Calculated properties

Within BEEF-vdW, AgZnGa (P3m1, trigonal) is found to have a V/N of 17.7 A^3/atom.